Simulation summary

With PBEsol + Landauer transport, we obtain for Si at the Σ19 (331) symmetric tilt grain boundary about [1-10] in fcc Al (solute in place of Al, solute density per area 2.88 nm⁻²) (remark: the same calculation in r2SCAN missed its lab check on pure metals' clean boundaries; may not be converged) a solute-induced increase in specific grain boundary resistance of 0.007 fΩ m², an area-specific resistance of 0.346 fΩ m², an average reflection probability R of 33.5 % and a conductance per area from the Landauer formula of 0.9691 ×10¹⁵ S/m². Calculations on a N–Mo defect pair (N_O–Mo_In) in bixbyite indium sesquioxide (charge +1, spin 1/2, on the In site with 6 O at a mean 2.19 Å, about C1 symmetry, nucleus: In with 6 O at 2.12 to 2.27 Å, 3.37 Å from the atom with the most spin) with r2SCAN on HSE06 geometries (remark: the isotropic part lacks core polarization) yield an A_iso(¹¹⁵In) of 243 MHz and a ¹¹⁵In dipolar hyperfine coupling T (A∥ = A_iso + 2T) of 4.22 MHz. With PBEsol on HSE06 geometries, we obtain for an Y–F defect pair (Y_Hf–F_O) in zircon-type hafnium orthosilicate (charge -1, spin 1/2, about Cs symmetry, nucleus: Hf with 7 O at 2.10 to 2.23 Å and 1 F at 2.34 Å, 3.3 Å from the atom with the most spin) (remark: this charge is never the stable one) a Voronoi atomic spin population ρ of 0.019 electrons. With r2SCAN+rVV10//rev-vdW-DF2, we obtain for the reaction SiH3Cl* → SiH3* + Cl* on Ni-terminated δ-Ni2Si(100) (axes b < a < c) precovered with 2.9 PF3 per nm² (1.05 nm² cell) (remark: the same calculation in rev-vdW-DF2 missed its lab check on clean surfaces' barriers; an adsorbed state may be short-lived; it may split as it lands; the barrier may be too high, as the path starts above the reactants' lowest state; the layer rearranges into a higher form than its reference, and a lower one may exist) an energy barrier for the surface reaction from the adsorbed initial state of 0.67 eV. With HSE06 ΔSCF on r2SCAN geometries, we obtain for a Ga atom (with a share of the trapped electrons; neighbours O at 2.11, 2.17 and 2.18 Å; nearest metal Ga at 3.08 Å; 3.15 Å from the defect) at interstitial H (charge -1; as a hydroxyl; nearest metals Ga at 2.5 Å, Ga at 2.6 Å, Ga at 2.9 Å, Ga at 3.2 Å and Ga at 3.2 Å) in amorphous Ga2O3 (a-Ga2O3) (remark: not checked against measurements; a learned potential made the glass; it may ionize in a larger cell; metals trap two of the electrons; without the cell's charged background, about 0.2 eV higher per unit of positive charge) a Ga 2p XPS binding energy shift vs. the mean over Ga atoms in the defect-free film of -1.89 eV. Calculations on 2H-WS2 (P63/mmc) with N on 1% of the S sites (3.7×10²⁰ cm⁻³) (bulk layered crystal, periodic array of neutral dopants, at the undoped r2SCAN+rVV10 lattice, no spin-orbit coupling) with LAK on r2SCAN+rVV10 geometries (remark: not checked against measurements) yield an unfolded spectral weight at the Fermi wave vector kF of 57 %, a proportion of the band's wavefunction weight on N sites at E = EF of 8.1 % and a pre-doping band weight on the replaced atom at EF of 0.3 %. With r2SCAN+rVV10, we obtain for one N2 molecule in non-crystalline Y2Si2O7 (at one cell's bottleneck, in a ring of 2 Y, 3 Si and 5 O atoms, centred 1.71 Å from the nearest atom of the undisturbed glass, closest contact N to O 2.18 Å, at the transition state) (remark: a learned potential made the glass) a net AIM charge on the molecule of -0.13 e, a molecular bond length of 1.111 Å, a max. glass-atom displacement of 0.69 Å and a glass strain energy of 1.55 eV. With rev-vdW-DF2, we obtain for the dissociation of adsorbed CH2C(O)CHC(CH)O into adsorbed CHC(O)CHC(CH)O and H on Ir(100) (remark: this method missed its lab check) an energy barrier for the surface reaction from the adsorbed initial state of 0.56 eV. Calculations on aqueous-phase H2O2 oxidation of the Ge-H bond in the Ge(GeH3)(OH)2-H cluster model of Ge (multistep oxidation in 1 M etchant with 3 extra explicit solvent waters) with ωB97M-V/SMD//B3LYP-D4 (remark: this method missed its lab check) yield a relative electronic energy of the pre-reactive complex (separated reactants set to zero) of -44.4 kJ/mol, a TS1 electronic energy relative to infinitely separated reactants (Ge-O bond forming, 2 H transfers) of 30.3 kJ/mol, an electronic energy of the intermediate (IM, adduct) relative to the separated-reactant asymptote of 20.9 kJ/mol, an electronic energy of transition state 2 with respect to the isolated reactants, H-O formation, Ge-H cleavage and O-O cleavage of 91.1 kJ/mol and an electronic energy of the exit-channel complex relative to the separated-reactant asymptote of -429.4 kJ/mol. With TASK, we obtain for substitutional Fe on an Ga site near the amorphous HfO2/amorphous InGaZnO4 interface (2.9 Å deep in a-InGaZnO4, measured from interface 1) (remark: one site in one model; shallow levels aren't counted) a stable charge state at the VBM of amorphous InGaZnO4 of 1 e and a defect charge state with the Fermi level at the conduction band edge of amorphous InGaZnO4 of 0.00 e. With LAK on r2SCAN geometries, we obtain for an O atom (bonded to 2 In and 2 Zn at 2.04 to 2.22 Å) in amorphous phase of In-Ga-Zn-O with 1:1:4 cation stoichiometry (melt-quench model no. 5, without defects) (remark: such values missed their lab check; a learned potential made the glass) a nuclear quadrupole coupling constant C_Q of ¹⁷O of -2.54 MHz. With r2SCAN+rVV10, we obtain for a freestanding (010)-oriented ZrO2 thin film 6 cation layers thick, cut from the ferroelectric orthorhombic Pca2_1 phase (polar axis c, 2×1 cell, bare, doped with 2 N for O and 1 O vacancy per 54 Å² cell, dopants in the middle layers) (remark: not checked against measurements; includes a rearrangement of a face) a reaction energy for N doping by NH3 with H2O given off of 2.704 eV per N and an absolute change on doping in the vacuum-level difference between the two faces of 0.01 eV. Calculations on SiHCl2CH3 + Al(CH3)3 → SiHCl(CH3)2 + Al(CH3)2Cl (gas-phase ligand exchange) with transition-state theory with Eckart tunneling on PBE0-D3(BJ)//ωB97X-D3(BJ) (remark: not checked against measurements) yield a log10(k∞/cm³ molecule⁻¹ s⁻¹) at 100 °C of -24.6, a log10(k∞/cm³ molecule⁻¹ s⁻¹) at 200 °C of -22.7, a log10(k∞/cm³ molecule⁻¹ s⁻¹) at 300 °C of -21.4 and a log10(k∞/cm³ molecule⁻¹ s⁻¹) at 400 °C of -20.5. With HSE, we obtain for an interstitial Pd atom (Pd_i) in CuAu-ordered GaAlAs2 (chemically ordered alloy) (remark: a lower state may be missing; a further charge may be stable; a charge may not be stable; this method missed its lab check) a maximum stable charge state of 1 e and a lowest value of q among the stable charge states of 0.00 e. With r2SCAN with semicore states, we obtain for a Zn atom (bonded to 4 O at 1.89 to 2.12 Å) in amorphous Ga-Zn-O with Ga:Zn = 2:1 (melt-quench model no. 5, without defects) (remark: such values missed their lab check; a learned potential made the glass) a C_Q(⁶⁷Zn) of 25.4 MHz. Calculations on an antiparallel bilayer of CdI2-type ZnBr2 on ZrS2 sliding from AbC AcB to AbC BaC stacking (registry given bottom first, anions in caps, strained to a shared lattice constant a) with optB86b-vdW (remark: not checked against measurements; sensitive to the choice of valence shells) yield an interlayer binding energy density in AbC AcB stacking of 19.24 meV/Å^2, an interlayer sliding barrier, starting from the AbC AcB stacking of 17.38 meV per unit cell, a sliding barrier per unit area out of AbC AcB stacking of 1.479 meV/Å^2, an interlayer sliding barrier, starting from the AbC BaC stacking of 6.54 meV per unit cell and a theoretical interlayer shear strength, sliding out of AbC AcB stacking of 312 MPa.